Calculated properties

r2SCAN meta-GGA run on CuAu3 (space group Pm-3m), (100) surface, ending in half a plane of Au over CuAu finished: work function = 4.93 eV